formula	system	theory	remark	hole-capture cross section of the 0 charge state at 300 K, direct multiphonon process [cm²]
Ge-I	complex of a substitutional Sn impurity and a substitutional N impurity, spin magnetic moments of 0 and 1 μB in charge states +1 and 0, respectively	r2SCAN + one-dimensional multiphonon theory with HSE06 coupling	depends on the cell's size; other routes probably dominate; such values missed their lab check badly, and real capture can be far faster	1.2e-20